DFT results

With r2SCAN+rVV10, we obtain for the R-3c AlF$_{3}$(01-12)/P4$_{1}$2$_{1}$2 SiO$_{2}$(001) interface a minimum distance across the interface d$_{min}$ of 1.67 Å and an interface dipole potential of 1.02 eV.